indium phosphide in F-43m, no. 216, ordered alloy with Sn substituting for 1 of 8 In atoms, neutral In7SnP8 supercell, space group F-43m, (111)[11-2] shear, all other stress components relaxed / RPBE (remark: not checked against measurements; another distortion may set in much earlier; earlier instabilities weren't tested) / ideal shear strength (first peak of the true stress): 3.41 GPa / engineering shear strain at the peak stress: 45.5 % / change in the ideal shear strength from the pure host's: -22.7 %
TMS-functionalized α-cristobalite SiO2(101) with 2.4 O-TMS and 2.4 OH per nm², Cl atom (in Cl2OS; bonded to S; Cl-S 2.43 Å) of reacted SOCl2 (turned into CH3Cl2OS (with CH3 from the slab, on Si)), areal coverage of 0.61 per square nanometer / r2SCAN ΔSCF on r2SCAN+rVV10 geometries (remark: not checked against measurements; one of several forms of this termination; other products may be lower) / core-level Cl 2p3/2 binding-energy shift (relative to Cl bonded to S in gaseous SOCl2): -4.45 eV / initial-state part of the Cl 2p3/2 shift (relative to Cl bonded to S in gaseous SOCl2): -3.45 eV / final-state (screening) part of the Cl 2p3/2 shift (relative to Cl bonded to S in gaseous SOCl2): -1.00 eV
(2×1)-reconstructed Si0.5Ge0.5(100) surface with each dimer atom terminated by one chlorine atom, etch step (*Si)GeCl3 + *Si-Cl → *Si-*Si + GeCl4(g), where the two that stay were already bonded before the step (GeCl4 leaving, with a neighbour's Cl; once the site has reacted with 2 HCl), reaction site: Ge, initial bonds to Cl: 2.15, 2.15 and 2.15 Å, to Si: 2.43 Å, bond broken: 2.43 Å, cell area: 1.22 nm² / r2SCAN+rVV10 (remark: includes the strain of a crowded layer; may include the relief of strain in an etched pit; one random arrangement of the alloy) / zero-point correction to the reaction energy (to the separated products): -0.05 eV
amorphous indium gallium zinc oxide with an atomic ratio of In:Ga:Zn = 10:1:1, In atom (bonded to 6 O; 3.51 Å from the defect) at an O vacancy holding two H (charge 0; as two H on metals; the missing O was bonded to 2 Ga and 1 Zn; nearest metals Ga at 1.6 Å, Ga at 2.1 Å, Zn at 2.1 Å, Ga at 3.2 Å and In at 3.5 Å) / r²SCAN (remark: such values missed their lab check, which had only other elements; a learned potential made the glass; includes a lasting rearrangement of the glass) / quadrupole coupling C_Q of ¹¹⁵In: 211 MHz / field-gradient asymmetry η: 0.63
indium gallium zinc oxide in R3m, no. 160, point defect Sc(Zn), ordered structure, +1 charge state / PBEsol (partly with r2SCAN force constants) + T-matrix (remark: not checked against measurements; the defect's scattering is probably a little low; a charged defect's resonance can depend on the cell's size; the real, disordered material conducts heat much less well) / lowest resonant phonon-scattering frequency (sharp or broad, from the scattering phase shifts): 2.9 THz
gas-phase formation of TaBr2I3 and HBr from TaBr3I2 and HI by protonolysis / ωB97X-D3(BJ) / activation entropy at 298 K and 1 bar (from separated reactants, singlet path): -156.0 J/(mol K) / zero-point contribution to the activation enthalpy (from separated reactants, singlet path): -3.6 kJ/mol
TS of the gas-phase oxygen-atom transfer CuI + N2O → CuOI + N2, triplet pathway, step 1 of 2 / ωB97X-D3(BJ) / N-O distance (bond that the reaction breaks): 1.24 Å / N-O Mayer bond order (bond that the reaction breaks): 1.49 / Cu-O distance (bond that the reaction forms): 2.68 Å / Cu-O Mayer bond order (bond that the reaction forms): 0.21
Hf(NMe2)4 adsorbed on bare WC(0001), ending in W, coverage 1.14 per nm², intact / rev-vdW-DF2 (remark: at best metastable, as a reacted form is lower in r2SCAN+rVV10) / shortest bond from adsorbate N to surface W: 2.34 Å
the aqueous cleavage of the Ti-O bond of Ti(OH)3-OTi(OH)3 (a cluster model of TiO2) by Cl⁻, 3 further explicit waters, etchant at 1 mol/L, a path on which the metal first binds the new group / ωB97M-V/SMD//B3LYP-D4 (remark: this method missed its lab check; the change with temperature is unreliable; the metal has fewer neighbors than in many solids, so may react far more easily than its film; the metal may hold too few waters; ωB97M-V's barriers on metals are below measured ones; forms with a further bridge, which can be much lower, were left out) / Gibbs energy barrier at 80 °C (largest rise from the reactants or any minimum reached first): 61.0 kJ/mol / log10 of the Eyring rate per bond in s⁻¹ (80 °C, 1 mol/L of etchant): 3.9
SiO2 on Si(110), Si atom (bonded to 1 F at 1.60 Å and 3 Si at 2.34 to 2.36 Å; bonded to the added F; 0.8 Å into the Si from the interface) at a Si dangling bond (backed by three Si, a centre of the Pb family) with added F (charge 0; 0.1 Å into the Si from the interface) in a stack / PBEsol ΔSCF on HSE06 geometries (remark: atoms' shifts narrowly missed their lab check; one small model of the interface; the frozen core made Si's shifts 12% too large in test molecules) / core-level Si 2p binding-energy shift (relative to the mean line inside the Si without the defect): 0.75 eV / initial-state part of the Si 2p shift (relative to the mean line inside the Si without the defect): 0.32 eV / final-state (screening) part of the Si 2p shift (relative to the mean line inside the Si without the defect): 0.43 eV
amorphous oxide of Ga and Zn in the atomic ratio 2:1, O atom (bonded to 1 Ga and 3 Zn at 1.88 to 2.03 Å), defect-free, melt-quenched sample 4 / HSE06 on r2SCAN geometries (remark: such values missed their lab check; a learned potential made the glass) / quadrupole coupling C_Q of ¹⁷O: 3.42 MHz
Ta dopant at the coincidence-site-lattice interface between Ru(0001) and two stacked graphene sheets, one solute per 0.82 nm² of interface, 13:16 surface-cell match, rotation angle 13.9°, graphene under -1% and -1% in-plane strain / r2SCAN+rVV10 (remark: the same calculation in r2SCAN missed its lab check; an idealized interface, with no sites tried inside the graphene) / Rice-Wang change in the work of separation per solute atom (negative if embrittling) (solute on the graphene fracture surface): 7.83 eV / change in the work of separation per area (solute on the graphene fracture surface): 1.53 J/m²
alpha-gallium oxide, point defect Zn(Ga), charge state +1, 2 unpaired electrons, free-carrier scattering neglected, defect concentration 1 × 10²⁰ cm⁻³ / HSE06 (partly with r2SCAN force constants) + T-matrix and Boltzmann transport (remark: the same calculation in r2SCAN missed its lab check on dopants that give free carriers; the defect's scattering is probably a little low; leaves out scattering by the defect's spin or reorientation; the change in the bonds probably reaches beyond the atoms calculated) / mean phonon-defect scattering rate (1.5 THz): 3.1 ns⁻¹ / mean phonon-defect scattering rate (2 THz): 11 ns⁻¹ / mean phonon-defect scattering rate (3 THz): 94 ns⁻¹ / mean phonon-defect scattering rate (4 THz): 82 ns⁻¹ / mean phonon-defect scattering rate (6 THz): 84 ns⁻¹ / mean phonon-defect scattering rate (8 THz): 120 ns⁻¹
reaction Ru(chd)(CO)3* → Ru(CO)3* + chd* on Ru(0001) precovered with 3.8 CO per nm², 1.59 nm² cell, chd: 1,3-cyclohexadiene / harmonic transition-state theory on rev-vdW-DF2 (remark: this method missed its lab check on clean surfaces' barriers; only an estimate, as no saddle converged; may be too fast, as any rise to the separated fragments isn't counted) / log10 of the forward rate constant in s⁻¹ (200 °C): -3.3 / log10 of the forward rate constant in s⁻¹ (300 °C): -0.4 / log10 of the forward rate constant in s⁻¹ (400 °C): 1.7 / log10 of the reaction probability per collision from the gas (300 °C, if the layer doesn't block it): 0.0
RuCl3 adsorbed on Al/Ru-terminated RuAl(110) / RPBE//rev-vdW-DF2 (remark: the same calculation in rev-vdW-DF2 missed its lab check; some starts fell apart, so it may be short-lived) / adsorption energy (negative if bound): -3.15 eV / formation energy (against Ru(s), HCl(g) and H2(g)): -0.95 eV
amorphous indium gallium zinc oxide with an atomic ratio of In:Ga:Zn = 3:2:1, In atom (bonded to 6 O at 2.10 to 2.25 Å), defect-free, melt-quenched sample 4 / r²SCAN (remark: such values missed their lab check, which had only other elements; a learned potential made the glass) / quadrupole coupling C_Q of ¹¹⁵In: -169 MHz / field-gradient asymmetry η: 0.86